DFT results

freestanding (111)-oriented ZrO<sub>2</sub> thin film 5 cation layers thick, cut from the ferroelectric orthorhombic Pca2_1 phase, polar c axis, coverage of 2 H<sub>2</sub>O per 46 Å² on each face
functional: r2SCAN on r2SCAN+rVV10 geometries
remark: not checked against measurements; it may have no barrier to the lower form; sensitive to the arrangement of H; only metastable
electron potential energy in vacuum outside the positive polar surface minus that outside the negative one: -1.28 eV

a free-standing (011) film of 8 cation layers cut from polar orthorhombic (Pca21) Hf0.5Zr0.5O2, polar axis c, Hf and Zr in alternate planes, at +3% biaxial strain, with 1 × (OH⁻ added on the positive face and H⁺ added on the negative face) per 40 Å² cell
functional: PBEsol on r2SCAN+rVV10 geometries
remark: not checked against measurements; sensitive to the arrangement of H
electron potential energy in vacuum outside the positive polar surface minus that outside the negative one: 1.59 eV

freestanding (101)-oriented HfO<sub>2</sub> thin film 8 cation layers thick, cut from the ferroelectric orthorhombic Pca2_1 phase, polarization along c, 1 F⁻ adsorbed on the positive surface and 1 H⁺ on the negative surface per 36 Å² cell
functional: LDA on r2SCAN+rVV10 geometries
remark: not checked against measurements; sensitive to the arrangement of H
electron potential energy in vacuum outside the positive polar surface minus that outside the negative one: 0.83 eV